Calculated properties

Compound  Space group  Case  Theory  Remark  Result
amorphous phase of In-Ga-Zn-O with 2:1:2 cation stoichiometry  -  Zn atom (bonded to 3 O; to 4 O without the defect; 1.76 Å from the defect) at an O vacancy (charge 0; the missing O was bonded to 3 In and 1 Zn; nearest metals In at 1.7 Å, Zn at 1.8 Å, In at 2.1 Å, In at 2.6 Å and Zn at 3.5 Å)  r2SCAN  such values missed their lab check; a learned potential made the glass; the sign means little, as η is near 1  zinc-67 quadrupolar coupling C_Q -13.9 MHz; electric field gradient asymmetry parameter 0.90
inward migration of S at the Si-terminated h-MoSi₂(101̄1) surface  -  1.4 S/nm², most stable surface site → most stable subsurface site within the top 2.15 Å  RPBE on rescaled rev-vdW-DF2 geometries  not checked against measurements; the saddle leads to a state with a displaced host atom  overall energy barrier without zero-point correction 5.36 eV
reaction ZrI₃* → ZrI₂* + I* on Al-terminated D023-ZrAl₃(110)  -  -  optB88-vdW//rev-vdW-DF2  the same calculation in rev-vdW-DF2 missed its lab check  reaction barrier measured from the adsorbed reactant 0.21 eV
TiB₂  P6/mmm  vacancy-mediated migration of yttrium, substitutional on the Ti site, paired with a Ti vacancy, chemical potentials limited by the elemental phases or spontaneous vacancy formation, competing compounds neglected  RPBE on r²SCAN geometries  the same calculation in r2SCAN missed its lab check; may not be converged with the cell's size; diffusion in real samples may be far faster  activation energy of diffusion with equilibrium vacancies, Ti-rich 10.59 eV; activation energy of diffusion with equilibrium vacancies, B-rich 7.48 eV
AlRu  Pm3̄m  cadmium substitutional on ruthenium (Cd(Ru)), rich limits from the elemental reference phases or the onset of spontaneous vacancy formation, neglecting secondary compound phases  optB86b-vdW on r²SCAN geometries  not checked against measurements  solution energy of Cd under Ru-rich conditions, relative to bulk Cd 1.01 eV; solution energy of Cd under Al-rich conditions, relative to bulk Cd -0.25 eV
monoclinic ZrO₂  P2₁/c  pair made of a tantalum substitutional on zirconium and a silicon substitutional on zirconium (Ta(Zr)–Si(Zr)), charge 0, spin 1/2, about C1 symmetry, nucleus: Zr with 7 O at 2.04 to 2.28 Å, 3.47 Å from the atom with the most spin  PBEsol on HSE06 geometries  hardly checked against measurements for such a metal; this charge is never the stable one; the isotropic part lacks core polarization  ⁹¹Zr anisotropic hyperfine coupling constant b (A∥ = a + 2b) -1.37 MHz
amorphous Ga-Zn-O with Ga:Zn = 1:2  -  O atom (neighbours Zn at 1.93 Å (which has 2 O), Zn at 1.94 Å (4 O), Ga at 2.04 Å (4 O), Zn at 2.14 Å (4 O); 2.66 Å from the defect) at an O vacancy holding one H (charge 0; as H on metal; the missing O was bonded to 1 Ga and 3 Zn; nearest metals Ga at 2.0 Å, Zn at 2.0 Å, Zn at 2.5 Å, Zn at 2.5 Å and Zn at 2.8 Å)  LAK on r²SCAN geometries  a learned potential made the glass; this form is never the stable one in HSE06  s-like net spin within the atom's PAW radius 0.003 electrons; p-electron spin moment of the atom within its PAW sphere 0.046 electrons
amorphous Ru48Si12N40  -  melt-quenched, atoms at rest  PBEsol + Kubo-Greenwood  the same calculation in r2SCAN missed its lab check on glasses; some light atoms bonded to each other; quenched so fast that a real film may be bonded otherwise; not fully relaxed; a learned potential made the glass  ρ0 241 μΩ cm
gas-phase dissociative ionization e⁻ + Si(GeH3)(NMe2)3 → Si(NMe2)3⁺ + GeH3 + 2 e⁻  -  -  ωB97M-V//ωB97X-D3(BJ)  not checked against measurements  0 K thermochemical threshold energy 8.03 eV
dried non-crystalline SiO₂ with strained, surface-exposed Si and free OH at an areal density of 1.4 nm⁻²  -  C atom (bonded to 2 H and 2 C; one of 2 alike) of intact adsorbed BuNH2, surface coverage 0.69 nm⁻²  HSE06 ΔSCF on r²SCAN+rVV10 geometries  not checked against measurements; one small patch, and a learned potential made the glass; the surface is metastable, as it has a lower form  core-level C 1s binding-energy shift (relative to C bonded to 2 H and 2 C in gaseous BuNH2, a mean over 2 such atoms) 0.35 eV
reactant complex of the gas-phase ligand exchange TaH3Cp2 + AlCl3 → TaH3CpCl + AlCpCl2  -  calculated as a singlet  PBE0-D3(BJ)//ωB97X-D3(BJ)  not checked against measurements  enthalpy change from the free reactants at 298 K -135.9 kJ/mol
amorphous In-Zn oxide (In:Zn = 1:5)  -  O atom (bonded to 4 Zn; 3.17 Å from the defect) at an O vacancy (charge 0; the missing O was bonded to 4 Zn; nearest metals Zn at 1.7 Å, Zn at 1.7 Å, Zn at 1.8 Å, Zn at 2.4 Å and Zn at 3.2 Å)  r2SCAN  not checked against measurements; a learned potential made the glass; with the core hole its sign may differ  ΔEB(O 1s, initial state) with respect to the pristine-film O average 0.15 eV; defect-induced initial-state shift in the O 1s binding energy of the same atom -0.01 eV
amorphous phase of In-Ga-Zn-O with 3:2:1 cation stoichiometry  -  O atom (bonded to 2 In, 1 Ga and 1 Zn at 1.99 to 2.24 Å), non-defective cell, melt-quench realization 4  HSE06 on r²SCAN geometries  such values missed their lab check; a learned potential made the glass  ¹⁷O NMR quadrupolar coupling parameter C_Q 2.27 MHz
non-crystalline AlN  -  reaction Al-N + H2S → Al-SH + H-N of one molecule with one Al-N bond, one site picked for a low TS, d(Al–N) = 1.84 Å, CN(attacked Al) = 4 N, CN(leaving N) = 4 Al, ∠Al–N–Al = 87°, 119°, 125° to the bond  PBE0-D3(BJ) on r²SCAN+rVV10 geometries  the same calculation in r2SCAN+rVV10 missed its lab check on reaction energies; a learned potential made the glass; other bonds change too; the search is unsure in glasses with a metal; the attacked bond doesn't fully break  ΔrE relative to the infinitely separated molecule and glass, negative if exoergic 0.01 eV
adsorbed AlH(CH₃)₂ on CoAl(110) (mixed Al/Co termination, Al precoverage 14.3 nm⁻²)  -  A = 0.91 nm²  rev-vdW-DF2  this method missed its lab check on clean surfaces; it may split as it lands  E_ads (negative if bound) -1.74 eV
amorphous In-Ga-Zn oxide (In:Ga:Zn = 4:1:1)  -  O atom (neighbours In at 2.14 Å (which has 5 O), In at 2.20 Å (6 O), In at 2.26 Å (6 O), In at 2.27 Å (5 O); 3.6 Å from the defect) at an O vacancy (charge +2; the missing O was bonded to 3 In; nearest metals In at 2.3 Å, In at 2.4 Å, In at 2.8 Å, In at 3.6 Å and In at 3.6 Å), 1 eV broadening, energy scale calibrated to ZnO's measured peak  r²SCAN with a full core hole  such values missed their lab check; a learned potential made the glass; includes a lasting rearrangement of the glass  photon energy at which the O K-edge absorption cross section first reaches 0.25 Mb 531.33 eV; spectral centroid Ec of the oxygen K-edge absorption in the range 528 to 548 eV 537.89 eV; O K-edge XAS peak position (1st of 2 peaks) 532.9 eV; O K-edge NEXAFS peak energy (2nd peak out of 2) 537.7 eV
near-interfacial V_O defect with one S atom added, a-HfO₂ on a-SiO₂  -  distance from interface 1 into the amorphous HfO₂: 0.3 Å  HSE06  one site in one model; the passivant doesn't stay bonded at the defect; this method missed its lab check  Fermi-contact term A_iso for S-33, atom of highest spin density, q = +5 29.9 MHz
clean GaN(101̄0) surface with an adsorbed Fe_4 cluster  -  most stable configuration found, no reaction with the surface  PBEsol  the same calculation in r2SCAN+rVV10 missed its lab check; the intact adatom is only metastable; rests on an intact structure that is metastable against reacting with the surface; the flat form isn't level  cluster binding energy per atom vs. separated adatoms on the surface (positive = bound) 1.13 eV; energy to remove one atom from the cluster as an isolated adatom 1.36 eV
6-layer WSe₂ stacked as AbA BcB CaC AbA CaC AbA (anion sites upper case, cation sites lower case)  -  sites labeled bottom to top, uppercase for anions and lowercase for cations  rev-vdW-DF2  not checked against measurements  valence band edge Ev relative to the vacuum above the top surface -5.113 eV; energy of the conduction band bottom with the top-side vacuum level set to zero -4.100 eV
β-Ga₂O₃  -  pair made of a titanium substitutional on gallium and a fluorine substitutional on oxygen (Ti(Ga)–F(O)), charge +1, spin 1/2, on the O site with 3 Ga at a mean 1.91 Å and the Ga site with 6 O at a mean 2.00 Å, about C1 symmetry, nucleus: Ga with 4 O at 1.83 to 1.88 Å, 3.45 Å from the atom with the most spin  DD-PBE0 on HSE06 geometries  rough, as it's sensitive to the k-mesh; the isotropic part lacks core polarization  gallium-69 contact hyperfine constant 18.3 MHz; b(⁶⁹Ga) (axial hf term, A∥ = a + 2b) 0.80 MHz
zinc-blende Si₀.₅Ge₀.₅  -  niobium substitutional on silicon (Nb(Si)), an ordered alloy, charge -1, spin 1, about Td symmetry, nucleus: Nb with 4 Ge at 2.53 Å, part of the defect and with the most spin  DD-PBE0 on HSE06 geometries  not checked against measurements  ⁹³Nb quadrupolar coupling constant (CQ) 0.00 MHz
one N atom on free-standing bicrystalline graphene with a 21.8° misorientation (pentagon-heptagon tilt boundary)  -  -  rev-vdW-DF2 on r²SCAN+rVV10 geometries  barely checked against measurements  energy released on binding the free atom at its most stable site 2.60 eV; adsorption energy referenced to ½ N₂, at the deepest site 2.51 eV; lowest-energy-site energy relative to adsorption on the pristine layer -1.82 eV
ordered Mg₀.₂₅Zn₀.₇₅Se  P4̄3m  strontium substitutional on magnesium (Sr(Mg)), ordered compound, μi set to the pure elements  HSE06  not checked against measurements  defect formation energy at mid-gap -0.06 eV; energetically most favorable charge state, Fermi level halfway between VBM and CBM 0.00 e; defect formation energy ΔHD,q (q = +2, EF = EV) -0.10 eV; defect formation energy ΔHD,q (q = 0, EF = EV) -0.06 eV
TaB₂  P6/mmm  vacancy-mediated migration of nickel, on the Ta sublattice, in a pair with one Ta vacancy  RPBE on r²SCAN geometries  the same calculation in r2SCAN missed its lab check  diffusion activation energy at constant vacancy concentration 4.68 eV
atomic O on the Si-terminated C49-TiSi2(021) surface  -  axes a < c < b, 1.2 O atoms/nm², most stable site  rev-vdW-DF2  the real surface would probably be partly covered by its own adatoms  smallest of the three oxygen vibration frequencies in the rigid-lattice approximation 302 cm^-1; median of the three oxygen vibration frequencies in the rigid-lattice approximation 339 cm^-1; highest of the three O normal-mode frequencies in a rigid host 587 cm^-1
encounter complex in the gas-phase protolytic reaction of Ga(CH₃)₂F with HF yielding Ga(CH₃)F₂ and CH₄  -  calculated as a singlet  ωB97M-V//ωB97X-D3(BJ)  not checked against measurements  enthalpy change from the free reactants at 298 K -49.0 kJ/mol
product complex of the vapor-phase ligand redistribution W(CH₃)Cl₄ + Al(CH₃)₃ → W(CH₃)₂Cl₃ + Al(CH₃)₂Cl  -  spin-1/2 state  ωB97X-D3(BJ)  -  Al–Cl separation for the bond created by the reaction 2.29 Å; Al-Cl Mayer bond order (bond formed by the reaction) 0.64
MoO/Si-terminated Mo₃Si(110) with an O precoverage of 11.8 nm⁻²  -  A = 1.35 nm²  r²SCAN+rVV10//rev-vdW-DF2  the same calculation in rev-vdW-DF2 missed its lab check on clean surfaces; the surface itself rearranges; the layer rearranges into a higher form than its reference, and a lower one may exist; the layer has a lower arrangement that the search missed  ΔEf (vs. Mo(s), H₂O(g), H₂(g)) 0.34 eV
the aqueous cleavage of the Si-F bond of Si(SiH3)3-F (a cluster model of silicon after a halogen's etch) by water (helped by HF)  -  3 further explicit waters, etchant at 1 mol/L, associative path  LC-ωPBE-D3(BJ)/SMD//B3LYP-D4  this method missed its lab check  product-complex free energy at 25 °C, referenced to the free reactants 32.1 kJ/mol
α-Al2O3  R-3c  F on O's site next to Zn on Al's site, charge +1, spin 1/2, about C1 symmetry, nucleus: O with 3 Al at 1.84 to 1.95 Å and 1 Zn at 1.91 Å, 2.78 Å from the atom with the most spin  r²SCAN on HSE06 geometries  in a test radical the isotropic part was over 25% off the all-electron value  isotropic ¹⁷O HFCC -8.02 MHz; anisotropic part b of the ¹⁷O hyperfine interaction (A∥ = a_iso + 2b) -7.79 MHz
CdTe  F4̄3m  interstitial Na at the core of the 30° Shockley partial dislocation with Te core atoms, Burgers vector 1/6⟨112⟩, line direction ⟨110⟩, glide plane (111), lowest-energy core found, one defect per 18.5 Å of line  dielectric-dependent r²SCAN hybrid on r²SCAN geometries  the same calculation in r2SCAN missed its lab check in Si; includes the potential of a charged line, which depends on the cell  binding energy to the dislocation in charge state +1 (positive = attractive) 0.84 eV
amorphous phase of In-Ga-Zn-O with 5:1:6 cation stoichiometry  -  O atom (bonded to 4 Zn; 3.09 Å from the defect) at interstitial H (charge +1; as a hydroxyl; nearest metals Zn at 2.4 Å, Ga at 2.6 Å, Zn at 2.6 Å, Zn at 2.7 Å and In at 2.8 Å)  HSE06 on r²SCAN geometries  such values missed their lab check; a learned potential made the glass  ¹⁷O NMR quadrupolar coupling parameter C_Q 0.81 MHz